The band of the antisymmetric Si-O stretch of O bonded to two Si (one mode per cell) at the reacting site before the step O-SiMe3* + SiCl4 → O-SiCl3* + SiMe3Cl (earlier: SiMe3(NMe2) binds at O-H and loses NMe2 as HNMe2) on α-cristobalite SiO₂(101) slab bearing 4.9 single silanols (≡Si-OH) per square nanometer of surface (1.6 nm² cell) was studied in DFT (PBEsol), where its ⟨d⟩ of the stretching bonds equals 1.637 Å.
the aqueous cleavage of the Si-O bond of Si(OH)F2-OSiH3 (a cluster model of SiO2) by HF (4 further explicit waters, etchant at 1 mol/L, associative path) was studied in PBE0-D3(BJ)/SMD//B3LYP-D4 (remark: this method missed its lab check; the change with temperature is unreliable), where its log10 of the per-bond transition state theory rate in s⁻¹ at 80 °C in 1 M etchant equals 5.1.
Zn_In in bixbyite In₂O₃ (C2-symmetric In site, neutral, 1 unpaired electron) was studied in HSE06 (partly with r2SCAN force constants) + T-matrix and Boltzmann transport (remark: the same calculation in r2SCAN missed its lab check; leaves out scattering by the defect's spin or reorientation; the change in the bonds probably reaches beyond the atoms calculated), where its 300 K lattice thermal conductivity at a defect density of 1E17 cm-3 equals 12.8 W/mK, its phonon thermal conductivity at 300 K and a defect density of 1 × 10¹⁸ cm⁻³ equals 12.7 W/mK, its phononic thermal conductivity at 300 K with 1 × 10¹⁹ defects per cubic centimetre equals 12.4 W/mK, its kph (300 K, defect conc. 1e20 cm⁻³) equals 10.4 W/mK and its lattice thermal conductivity (LTC) with 1 × 10^21 defects/cm^3 at T = 300 K equals 5.91 W/mK.
The reaction Si-H* + Si3H8 → Si-SiH2(SiH3)* + SiH4 (ligand exchange on a hydrogen-ended surface) on H-terminated Si(100)-(2×1) with one H per dimer atom (1.18 nm² cell) was studied in r2SCAN+rVV10, where its transition-state shift in the cell's outward dipole with respect to the surface before the reaction step equals 0.01 e Å, its Hirshfeld charge on the reacting H atom in the transition state equals -0.06 e and its change in slab dipole per cell along the outward normal from before to after the step, once any volatile product has left equals 0.01 e Å.
Within r2SCAN+rVV10, a Cl atom (bonded to Cl, and to Ti of the surface) of intact adsorbed Cl2 on bare anatase-phase TiO₂ (101) substrate (coverage 0.86 per nm²) is found to have a Cl-Cl bond distance of 1.99 Å, a Cl(adsorbate)-Ti(surface) bond distance of 2.84 Å and a vertical distance above the highest heavy atom of the adsorbate-free surface of 1.8 Å.
Sb_Ga in wurtzite GaN (P6₃mc) (charge +1, 1 unpaired electron, no free-carrier scattering, averaged over directions) was studied in PBEsol (partly with r2SCAN force constants) + T-matrix and Boltzmann transport (remark: the same calculation in r2SCAN missed its lab check on dopants that give free carriers; the defect's scattering is probably a little low; leaves out scattering by the defect's spin or reorientation; rough, as it's largely extrapolated to long waves), where its lattice thermal conductivity (LTC) with 1 × 10^21 defects/cm^3 at T = 300 K equals 22.2 W/mK.
An O atom (bonded to 3 Ga; 2.98 Å from the defect) at an O vacancy holding two H (charge +2; as one H on metal and a hydroxyl; the missing O was bonded to 1 In and 2 Ga; nearest metals Ga at 1.8 Å, Ga at 1.9 Å, In at 2.5 Å, Ga at 3.2 Å and Ga at 3.6 Å) in a-InGaO (In:Ga = 1:5) was studied in r2SCAN meta-GGA (remark: not checked against measurements; a learned potential made the glass; without the cell's charged background, about 0.2 eV higher per unit of positive charge; with the core hole its sign may differ), where its O 1s binding energy shift in the initial-state approximation, relative to the O mean in the pristine film equals -0.15 eV and its O 1s binding energy shift in the initial-state approximation, relative to the same atom without the defect equals 0.30 eV.
A C atom (in C4H10N; bonded to 3 H and C; C-C 1.52 Å) of reacted Hf(NEt2)4 (split into C12H30HfN3 (on O) and C4H10N (on Mo)) on Mo(110)-(2×1)-O (θ = 1/2, 3-fold hollow sites) (coverage 0.55 per nm²) was studied in PBEsol ΔSCF on r2SCAN+rVV10 geometries (remark: its lab check passed, but had no case like this; other products may be lower), where its C 1s binding energy (referenced to the Fermi level, calibrated to one measured line) equals 284.58 eV.
Within binary-encounter-Bethe (BEB) theory on G0W0 levels//ωB97X-D3(BJ), gaseous TeO2Br2 (name: dibromodioxotellurium) (remark: not checked against measurements) is found to have an electron impact energy at maximum σ_ion of 74 eV.
Within DFT (PBEsol), a 3-atom Mg cluster on TiN(111), with a full layer of F in the places of the next N (unreacted with the surface) (remark: the same calculation in r2SCAN+rVV10 missed its lab check; an idealized termination) is found to have an E(heaped or upright) − E(flat-lying) of -0.11 eV.
An Al atom (in C4H10Al; bonded to 2 C, and to 2 O of the surface) of reacted AlEt3 (split into C4H10Al (on O) and C2H5 (on Zn)) on hydroxylated wurtzite ZnO(0001), with 5.6 bridging OH per nm² (coverage 0.92 per nm²) was studied in HSE06 ΔSCF on r2SCAN+rVV10 geometries (remark: its lab check passed, but had no case like this; the slab has an unscreened polarization field; the slab's own field lowers the top's lines by roughly 0.2 eV against the substrate's; its calibration, in a metal, may not carry over; other products may be lower), where its BE(Al 2p3/2) relative to E_vac of the surface prior to adsorption (single-line experimental calibration) equals 76.30 eV.
Within DFT (PBEsol), the band of the symmetric Hf-O stretch of O bonded to C and Hf (mixed with the motion of the slab's own bonds; one mode per cell) at the reacting site after the step O-H* + Hf(OMe)4 → O-Hf(OMe)3* + MeOH on hydroxylated α-Al2O3(0001), with 15.3 bridging OH per nm² (1.4 nm² cell) (remark: such values missed their lab check in r2SCAN+rVV10; the product may have lower forms; less sure, as it couples to atoms that were held) is found to have a band position (harmonic approximation) of 453 1/cm.
Within LC-ωPBE-D3(BJ)/SMD//B3LYP-D4, water-induced Ge–Si bond scission in aqueous Ge(SiH₃)(OH)₂-SiH₃ (a molecular model of SiGe) (6 further explicit waters, in pure water, direct path with no adduct) (remark: this method missed its lab check; ωB97M-V's barriers for Ge and SiGe are far above those from measured etch rates) is found to have a free energy of activation ΔG_act (25 °C, max. rise from reactants or any prior minimum) of 160.8 kJ mol⁻¹ and a decadic logarithm of the Eyring–Polanyi rate per bond in s⁻¹ at 25 °C in neat water of -15.4.
Within rev-vdW-DF2, CH₃CH₂I adsorbed on the (111) face of iridium already covered with 1.9 cyclopentadienyl ligands per square nanometer (1.61 nm² cell) (remark: the layer has a lower arrangement that the search missed) is found to have a nearest surface Ir distance from adsorbate I of 2.68 Å, a carbon–hydrogen bond length in the adsorbate of 1.10 Å, an internal C-C bond length of the adsorbate of 1.51 Å and a carbon–iodine bond length in the adsorbate of 2.21 Å.
a freestanding HfO₂ membrane with (-111) faces and 6 cation layers, derived from the monoclinic P21/c polymorph (bare, doped with 2 Y for Hf and 1 O vacancy per 44 Å² cell, dopants in the outermost cation layer) was studied in r2SCAN+rVV10 (remark: not checked against measurements; the k-mesh can miss a band edge), where its ionisation energy I for the face near the dopant sites equals 5.71 eV, its IP (far surface) equals 6.84 eV, its electron affinity χ on the dopant side equals 1.71 eV, its electron affinity (E_vac − EC), far face equals 2.84 eV and its computed band-gap energy (counting any surface states) equals 4.00 eV.
Within HSE06 on r2SCAN+rVV10 geometries, polar orthorhombic (Pca21) HfO₂ with La on 6.25% of the cation sites and Ta on 6.25% of the cation sites ((001) film at -2% biaxial strain, one quasi-random Hf28La2Ta2O64 cell, uniform polarization reversal with the polar and spacer layers swapping roles) is found to have a computed band-gap energy (at the transition state) of 5.45 eV.